First-principles data

Compound	System	Functional	Remark	Result
melt-quenched amorphous InGaZnO4 (quench rate 3 K/ps)	O atom (of a hydroxyl; neighbours Ga at 1.85 Å (which has 4 O), Ga at 2.14 Å (5 O); H at 0.992 Å; 0.99 Å from the defect) at interstitial H (charge +1; as a hydroxyl; nearest metals Ga at 2.3 Å, Ga at 2.6 Å, In at 2.8 Å, In at 3.1 Å and In at 3.1 Å), 1 eV line broadening, absolute energy scale set by the measured peak of ZnO	LAK with a full core hole on r2SCAN geometries	such values missed their lab check; a learned potential made the glass	E_onset (O K-edge, σ = 0.25 Mb) 533.24 eV; intensity-weighted mean energy of the O K-edge absorption (528–548 eV) 539.58 eV; X-ray absorption peak energy E_p (O K edge, 1st of 2 peaks) 537.7 eV; energy of the 2nd of 2 maxima in the oxygen K-edge X-ray absorption spectrum 539.7 eV
amorphous indium-gallium oxide (1:5 In:Ga)	O atom (neighbours Ga at 1.94 Å (which has 5 O), Ga at 1.95 Å (5 O), In at 2.19 Å (6 O), In at 2.41 Å (5 O)), quenched structure 1, no defects, broadening of 1 eV, energy axis shifted so the ZnO peak matches experiment	LAK with a full core hole on r2SCAN geometries	such values missed their lab check; a learned potential made the glass	E_onset (O K-edge, σ = 0.25 Mb) 532.13 eV; intensity-weighted mean energy of the O K-edge absorption (528–548 eV) 538.70 eV; X-ray absorption peak energy E_p (O K edge, 1st of 3 peaks) 534.0 eV; energy of the 2nd of 3 maxima in the oxygen K-edge X-ray absorption spectrum 536.8 eV; position of the 3rd of 3 oxygen K-edge X-ray absorption peaks 541.5 eV
amorphous mixed oxide of indium, gallium and zinc in the atomic proportions 1:3:2	O atom (neighbours Ga at 1.88 Å (which has 5 O), Ga at 2.01 Å (5 O), Ga at 2.03 Å (5 O), Zn at 2.18 Å (5 O)), quenched structure 7, no defects, broadening of 1 eV, energy axis shifted so the ZnO peak matches experiment	r2SCAN with half a core hole	such values missed their lab check; a learned potential made the glass	E_onset (O K-edge, σ = 0.25 Mb) 532.85 eV; intensity-weighted mean energy of the O K-edge absorption (528–548 eV) 539.44 eV; X-ray absorption peak energy E_p (O K edge, 1st of 2 peaks) 534.7 eV; energy of the 2nd of 2 maxima in the oxygen K-edge X-ray absorption spectrum 541.6 eV
amorphous indium-gallium oxide (1:2 In:Ga)	O atom (neighbours Ga at 2.03 Å (which has 5 O), In at 2.08 Å (5 O), In at 2.11 Å (6 O), Ga at 2.12 Å (6 O)), quenched structure 2, no defects, broadening of 1 eV, energy axis shifted so the ZnO peak matches experiment	LAK with a full core hole on r2SCAN geometries	such values missed their lab check; a learned potential made the glass	E_onset (O K-edge, σ = 0.25 Mb) 531.62 eV; intensity-weighted mean energy of the O K-edge absorption (528–548 eV) 539.03 eV; X-ray absorption peak energy E_p (O K edge, 1st of 2 peaks) 535.4 eV; energy of the 2nd of 2 maxima in the oxygen K-edge X-ray absorption spectrum 540.7 eV
amorphous In-Ga oxide (In:Ga = 1:1)	O atom (neighbours Ga at 1.82 Å (which has 4 O), Ga at 1.86 Å (5 O), In at 2.09 Å (5 O)), defect-free, quenched sample 6, 1 eV broadening, energy scale calibrated to ZnO's measured peak	r2SCAN with a full core hole	such values missed their lab check; a learned potential made the glass	E_onset (O K-edge, σ = 0.25 Mb) 532.89 eV; intensity-weighted mean energy of the O K-edge absorption (528–548 eV) 538.55 eV; X-ray absorption peak energy E_p (O K edge, 1st of 2 peaks) 537.0 eV; energy of the 2nd of 2 maxima in the oxygen K-edge X-ray absorption spectrum 544.6 eV
amorphous mixed oxide of indium, gallium and zinc in the atomic proportions 4:1:1	O atom (neighbours In at 2.17 Å (which has 6 O), In at 2.19 Å (6 O), In at 2.35 Å (6 O), In at 2.40 Å (5 O); 3.86 Å from the defect) at an O vacancy (charge 0; the missing O was bonded to 4 In; nearest metals In at 1.8 Å, In at 2.0 Å, In at 2.4 Å, In at 2.7 Å and In at 3.6 Å), 1 eV line broadening, absolute energy scale set by the measured peak of ZnO	r2SCAN with half a core hole	such values missed their lab check; a learned potential made the glass; it may ionize in a larger cell	E_onset (O K-edge, σ = 0.25 Mb) 530.95 eV; intensity-weighted mean energy of the O K-edge absorption (528–548 eV) 537.54 eV; X-ray absorption peak energy E_p (O K edge, 1st of 2 peaks) 533.2 eV; energy of the 2nd of 2 maxima in the oxygen K-edge X-ray absorption spectrum 536.9 eV
a-Ga2O3	O atom (neighbours Ga at 1.83 Å (which has 4 O), Ga at 1.85 Å (4 O), Ga at 1.85 Å (4 O)), quenched structure 8, no defects, broadening of 1 eV, energy axis shifted so the ZnO peak matches experiment	r2SCAN with half a core hole	such values missed their lab check; a learned potential made the glass	E_onset (O K-edge, σ = 0.25 Mb) 533.78 eV; intensity-weighted mean energy of the O K-edge absorption (528–548 eV) 539.64 eV; X-ray absorption peak energy E_p (O K edge, 1st of 4 peaks) 535.5 eV; energy of the 2nd of 4 maxima in the oxygen K-edge X-ray absorption spectrum 537.5 eV; position of the 3rd of 4 oxygen K-edge X-ray absorption peaks 539.5 eV; energy position of peak 4 of 4 in the O K-edge X-ray absorption near-edge structure 545.9 eV
amorphous In-Ga oxide (In:Ga = 2:1)	O atom (neighbours Ga at 1.86 Å (which has 4 O), In at 2.11 Å (5 O), In at 2.11 Å (6 O); 2.78 Å from the defect) at an O vacancy (charge +2; the missing O was bonded to 3 In and 1 Ga; nearest metals In at 2.4 Å, Ga at 2.5 Å, In at 2.5 Å, In at 2.6 Å and Ga at 3.3 Å), 1 eV broadening, energy scale calibrated to ZnO's measured peak	r2SCAN with half a core hole	such values missed their lab check; a learned potential made the glass; includes a lasting rearrangement of the glass	E_onset (O K-edge, σ = 0.25 Mb) 531.57 eV; intensity-weighted mean energy of the O K-edge absorption (528–548 eV) 538.74 eV; X-ray absorption peak energy E_p (O K edge, 1st of 3 peaks) 533.8 eV; energy of the 2nd of 3 maxima in the oxygen K-edge X-ray absorption spectrum 538.4 eV; position of the 3rd of 3 oxygen K-edge X-ray absorption peaks 541.9 eV
amorphous indium-zinc oxide (1:3 In:Zn)	O atom (of a hydroxyl; neighbours Zn at 1.94 Å (which has 4 O), In at 2.06 Å (6 O); H at 0.999 Å; 1.0 Å from the defect) at interstitial H (charge +1; as a hydroxyl; nearest metals Zn at 2.3 Å, Zn at 2.5 Å, In at 2.6 Å, In at 2.9 Å and Zn at 2.9 Å), 1 eV line broadening, absolute energy scale set by the measured peak of ZnO	r2SCAN with half a core hole	such values missed their lab check; a learned potential made the glass; includes a lasting rearrangement of the glass	E_onset (O K-edge, σ = 0.25 Mb) 533.11 eV; intensity-weighted mean energy of the O K-edge absorption (528–548 eV) 540.24 eV; energy of the sole O K-edge XANES peak 541.1 eV
amorphous mixed oxide of indium, gallium and zinc in the atomic proportions 1:3:6	O atom (neighbours Ga at 1.90 Å (which has 4 O), Zn at 2.02 Å (4 O), In at 2.10 Å (5 O), Zn at 2.41 Å (5 O); 2.47 Å from the defect) at an O vacancy (charge 0; the missing O was bonded to 1 In, 1 Ga and 2 Zn; nearest metals Zn at 1.6 Å, Zn at 1.7 Å, In at 2.2 Å, Ga at 2.4 Å and Zn at 2.8 Å), 1 eV line broadening, absolute energy scale set by the measured peak of ZnO	r2SCAN with half a core hole	such values missed their lab check; a learned potential made the glass	E_onset (O K-edge, σ = 0.25 Mb) 531.22 eV; intensity-weighted mean energy of the O K-edge absorption (528–548 eV) 538.65 eV; X-ray absorption peak energy E_p (O K edge, 1st of 2 peaks) 534.4 eV; energy of the 2nd of 2 maxima in the oxygen K-edge X-ray absorption spectrum 539.9 eV
amorphous In-Ga-Zn oxide (In:Ga:Zn = 1:4:1)	O atom (neighbours Ga at 1.90 Å (which has 4 O), Zn at 1.99 Å (5 O), Ga at 2.00 Å (3 O); 2.53 Å from the defect) at an O vacancy (charge 0; the missing O was bonded to 3 Ga; nearest metals Ga at 2.2 Å, Ga at 2.3 Å, Ga at 2.3 Å, Zn at 2.8 Å and Ga at 3.1 Å), 1 eV broadening, energy scale calibrated to ZnO's measured peak	LAK with a full core hole on r2SCAN geometries	such values missed their lab check; a learned potential made the glass; includes a lasting rearrangement of the glass	E_onset (O K-edge, σ = 0.25 Mb) 531.59 eV; intensity-weighted mean energy of the O K-edge absorption (528–548 eV) 538.38 eV; X-ray absorption peak energy E_p (O K edge, 1st of 3 peaks) 533.2 eV; energy of the 2nd of 3 maxima in the oxygen K-edge X-ray absorption spectrum 535.4 eV; position of the 3rd of 3 oxygen K-edge X-ray absorption peaks 539.0 eV
amorphous indium-zinc oxide (2:1 In:Zn)	O atom (neighbours Zn at 2.01 Å (which has 4 O), In at 2.11 Å (5 O), In at 2.20 Å (5 O), In at 2.32 Å (4 O); 3.29 Å from the defect) at an O vacancy (charge 0; the missing O was bonded to 3 In; nearest metals In at 1.4 Å, In at 2.1 Å, In at 2.4 Å, In at 3.3 Å and In at 3.3 Å), 1 eV line broadening, absolute energy scale set by the measured peak of ZnO	r2SCAN with a full core hole	such values missed their lab check; a learned potential made the glass	E_onset (O K-edge, σ = 0.25 Mb) 531.59 eV; intensity-weighted mean energy of the O K-edge absorption (528–548 eV) 538.06 eV; X-ray absorption peak energy E_p (O K edge, 1st of 2 peaks) 533.0 eV; energy of the 2nd of 2 maxima in the oxygen K-edge X-ray absorption spectrum 535.2 eV
a-In2O3	O atom (neighbours In at 2.11 Å (which has 5 O), In at 2.19 Å (6 O), In at 2.31 Å (6 O), In at 2.34 Å (6 O), In at 2.62 Å (6 O); 2.44 Å from the defect) at an O vacancy (charge +2; the missing O was bonded to 3 In; nearest metals In at 2.2 Å, In at 2.3 Å, In at 2.4 Å, In at 3.1 Å and In at 3.2 Å), 1 eV line broadening, absolute energy scale set by the measured peak of ZnO	LAK with a full core hole on r2SCAN geometries	such values missed their lab check; a learned potential made the glass	E_onset (O K-edge, σ = 0.25 Mb) 531.60 eV; intensity-weighted mean energy of the O K-edge absorption (528–548 eV) 538.00 eV; X-ray absorption peak energy E_p (O K edge, 1st of 2 peaks) 533.6 eV; energy of the 2nd of 2 maxima in the oxygen K-edge X-ray absorption spectrum 538.7 eV
amorphous mixed oxide of indium, gallium and zinc in the atomic proportions 2:1:3	O atom (neighbours Zn at 1.95 Å (which has 4 O), Zn at 1.99 Å (4 O), Zn at 2.08 Å (4 O), In at 2.27 Å (6 O)), quenched structure 1, no defects, broadening of 1 eV, energy axis shifted so the ZnO peak matches experiment	r2SCAN with a full core hole	such values missed their lab check; a learned potential made the glass	E_onset (O K-edge, σ = 0.25 Mb) 531.66 eV; intensity-weighted mean energy of the O K-edge absorption (528–548 eV) 538.40 eV; X-ray absorption peak energy E_p (O K edge, 1st of 3 peaks) 533.2 eV; energy of the 2nd of 3 maxima in the oxygen K-edge X-ray absorption spectrum 535.1 eV; position of the 3rd of 3 oxygen K-edge X-ray absorption peaks 539.9 eV
amorphous mixed oxide of indium, gallium and zinc in the atomic proportions 1:1:2	O atom (neighbours Ga at 1.97 Å (which has 4 O), Ga at 1.98 Å (4 O), Zn at 1.99 Å (4 O), In at 2.31 Å (5 O); 1.99 Å from the defect) at an O vacancy (charge +2; the missing O was bonded to 1 Ga and 3 Zn; nearest metals Zn at 1.7 Å, Zn at 2.4 Å, Ga at 2.4 Å, Zn at 3.0 Å and Ga at 3.3 Å), 1 eV line broadening, absolute energy scale set by the measured peak of ZnO	r2SCAN with half a core hole	such values missed their lab check; a learned potential made the glass; includes a lasting rearrangement of the glass	E_onset (O K-edge, σ = 0.25 Mb) 531.90 eV; intensity-weighted mean energy of the O K-edge absorption (528–548 eV) 539.03 eV; X-ray absorption peak energy E_p (O K edge, 1st of 4 peaks) 534.8 eV; energy of the 2nd of 4 maxima in the oxygen K-edge X-ray absorption spectrum 538.1 eV; position of the 3rd of 4 oxygen K-edge X-ray absorption peaks 541.7 eV; energy position of peak 4 of 4 in the O K-edge X-ray absorption near-edge structure 545.1 eV
amorphous indium-zinc oxide (1:2 In:Zn)	O atom (neighbours Zn at 1.96 Å (which has 4 O), Zn at 2.09 Å (4 O), Zn at 2.10 Å (4 O), In at 2.21 Å (5 O); 3.03 Å from the defect) at an O vacancy (charge +2; the missing O was bonded to 4 Zn; nearest metals Zn at 2.0 Å, Zn at 2.4 Å, Zn at 2.8 Å, Zn at 2.8 Å and Zn at 3.1 Å), 1 eV line broadening, absolute energy scale set by the measured peak of ZnO	r2SCAN with a full core hole	such values missed their lab check; a learned potential made the glass; includes a lasting rearrangement of the glass	E_onset (O K-edge, σ = 0.25 Mb) 531.60 eV; intensity-weighted mean energy of the O K-edge absorption (528–548 eV) 538.26 eV; X-ray absorption peak energy E_p (O K edge, 1st of 4 peaks) 533.6 eV; energy of the 2nd of 4 maxima in the oxygen K-edge X-ray absorption spectrum 537.1 eV; position of the 3rd of 4 oxygen K-edge X-ray absorption peaks 542.7 eV; energy position of peak 4 of 4 in the O K-edge X-ray absorption near-edge structure 545.1 eV
amorphous Ga-Zn oxide (Ga:Zn = 1:5)	O atom (of a hydroxyl; neighbours Ga at 1.93 Å (which has 4 O), Zn at 2.07 Å (4 O), Zn at 2.31 Å (5 O); H at 0.969 Å; 0.97 Å from the defect) at interstitial H (charge +1; as a hydroxyl; nearest metals Ga at 2.5 Å, Zn at 2.6 Å, Zn at 2.9 Å, Zn at 2.9 Å and Zn at 3.0 Å), 1 eV broadening, energy scale calibrated to ZnO's measured peak	r2SCAN with a full core hole	such values missed their lab check; a learned potential made the glass	E_onset (O K-edge, σ = 0.25 Mb) 533.86 eV; intensity-weighted mean energy of the O K-edge absorption (528–548 eV) 539.40 eV; X-ray absorption peak energy E_p (O K edge, 1st of 2 peaks) 535.8 eV; energy of the 2nd of 2 maxima in the oxygen K-edge X-ray absorption spectrum 541.3 eV
amorphous gallium-zinc oxide (2:1 Ga:Zn)	O atom (neighbours Ga at 1.84 Å (which has 4 O), Zn at 1.92 Å (5 O), Zn at 2.02 Å (4 O), Zn at 2.18 Å (4 O)), quenched structure 6, no defects, broadening of 1 eV, energy axis shifted so the ZnO peak matches experiment	LAK with a full core hole on r2SCAN geometries	such values missed their lab check; a learned potential made the glass	E_onset (O K-edge, σ = 0.25 Mb) 532.27 eV; intensity-weighted mean energy of the O K-edge absorption (528–548 eV) 538.91 eV; X-ray absorption peak energy E_p (O K edge, 1st of 5 peaks) 533.9 eV; energy of the 2nd of 5 maxima in the oxygen K-edge X-ray absorption spectrum 536.9 eV; position of the 3rd of 5 oxygen K-edge X-ray absorption peaks 538.3 eV; energy position of peak 4 of 5 in the O K-edge X-ray absorption near-edge structure 543.0 eV
amorphous mixed oxide of indium, gallium and zinc in the atomic proportions 2:2:1	O atom (neighbours Ga at 1.88 Å (which has 4 O), Ga at 1.90 Å (4 O), In at 2.12 Å (6 O)), quenched structure 7, no defects, broadening of 1 eV, energy axis shifted so the ZnO peak matches experiment	LAK with a full core hole on r2SCAN geometries	such values missed their lab check; a learned potential made the glass	E_onset (O K-edge, σ = 0.25 Mb) 532.56 eV; intensity-weighted mean energy of the O K-edge absorption (528–548 eV) 538.45 eV; X-ray absorption peak energy E_p (O K edge, 1st of 3 peaks) 534.2 eV; energy of the 2nd of 3 maxima in the oxygen K-edge X-ray absorption spectrum 536.7 eV; position of the 3rd of 3 oxygen K-edge X-ray absorption peaks 543.4 eV
amorphous gallium-zinc oxide (5:1 Ga:Zn)	O atom (neighbours Ga at 1.75 Å (which has 4 O), Ga at 1.78 Å (4 O)), quenched structure 5, no defects, broadening of 1 eV, energy axis shifted so the ZnO peak matches experiment	LAK with a full core hole on r2SCAN geometries	such values missed their lab check; a learned potential made the glass	E_onset (O K-edge, σ = 0.25 Mb) 531.36 eV; intensity-weighted mean energy of the O K-edge absorption (528–548 eV) 538.45 eV; X-ray absorption peak energy E_p (O K edge, 1st of 5 peaks) 534.6 eV; energy of the 2nd of 5 maxima in the oxygen K-edge X-ray absorption spectrum 536.8 eV; position of the 3rd of 5 oxygen K-edge X-ray absorption peaks 540.4 eV; energy position of peak 4 of 5 in the O K-edge X-ray absorption near-edge structure 544.3 eV
amorphous indium-zinc oxide (1:1 In:Zn)	O atom (neighbours Zn at 1.92 Å (which has 4 O), In at 2.10 Å (5 O), In at 2.11 Å (6 O)), quenched structure 5, no defects, broadening of 1 eV, energy axis shifted so the ZnO peak matches experiment	r2SCAN with a full core hole	such values missed their lab check; a learned potential made the glass	E_onset (O K-edge, σ = 0.25 Mb) 531.26 eV; intensity-weighted mean energy of the O K-edge absorption (528–548 eV) 538.27 eV; X-ray absorption peak energy E_p (O K edge, 1st of 3 peaks) 532.9 eV; energy of the 2nd of 3 maxima in the oxygen K-edge X-ray absorption spectrum 537.7 eV; position of the 3rd of 3 oxygen K-edge X-ray absorption peaks 544.8 eV
amorphous mixed oxide of indium, gallium and zinc in the atomic proportions 2:1:2	O atom (neighbours Ga at 1.91 Å (which has 5 O), Zn at 1.93 Å (4 O), Zn at 1.97 Å (5 O)), quenched structure 6, no defects, broadening of 1 eV, energy axis shifted so the ZnO peak matches experiment	r2SCAN with a full core hole	such values missed their lab check; a learned potential made the glass	E_onset (O K-edge, σ = 0.25 Mb) 531.80 eV; intensity-weighted mean energy of the O K-edge absorption (528–548 eV) 538.55 eV; X-ray absorption peak energy E_p (O K edge, 1st of 3 peaks) 534.6 eV; energy of the 2nd of 3 maxima in the oxygen K-edge X-ray absorption spectrum 538.8 eV; position of the 3rd of 3 oxygen K-edge X-ray absorption peaks 543.7 eV
amorphous indium-zinc oxide (1:5 In:Zn)	O atom (neighbours Zn at 1.97 Å (which has 4 O), Zn at 1.98 Å (4 O), Zn at 2.09 Å (4 O), In at 2.10 Å (6 O)), quenched structure 6, no defects, broadening of 1 eV, energy axis shifted so the ZnO peak matches experiment	r2SCAN with half a core hole	such values missed their lab check; a learned potential made the glass	E_onset (O K-edge, σ = 0.25 Mb) 531.96 eV; intensity-weighted mean energy of the O K-edge absorption (528–548 eV) 538.89 eV; X-ray absorption peak energy E_p (O K edge, 1st of 4 peaks) 533.7 eV; energy of the 2nd of 4 maxima in the oxygen K-edge X-ray absorption spectrum 538.2 eV; position of the 3rd of 4 oxygen K-edge X-ray absorption peaks 543.1 eV; energy position of peak 4 of 4 in the O K-edge X-ray absorption near-edge structure 546.8 eV
amorphous indium-gallium oxide (3:1 In:Ga)	O atom (neighbours In at 2.02 Å (which has 4 O), In at 2.10 Å (5 O), In at 2.12 Å (6 O); 3.16 Å from the defect) at an O vacancy (charge +2; the missing O was bonded to 2 In and 1 Ga; nearest metals Ga at 2.1 Å, In at 2.5 Å, In at 2.7 Å, In at 3.1 Å and In at 3.2 Å), 1 eV line broadening, absolute energy scale set by the measured peak of ZnO	LAK with a full core hole on r2SCAN geometries	such values missed their lab check; a learned potential made the glass	E_onset (O K-edge, σ = 0.25 Mb) 531.08 eV; intensity-weighted mean energy of the O K-edge absorption (528–548 eV) 538.42 eV; X-ray absorption peak energy E_p (O K edge, 1st of 4 peaks) 533.0 eV; energy of the 2nd of 4 maxima in the oxygen K-edge X-ray absorption spectrum 536.2 eV; position of the 3rd of 4 oxygen K-edge X-ray absorption peaks 538.3 eV; energy position of peak 4 of 4 in the O K-edge X-ray absorption near-edge structure 544.1 eV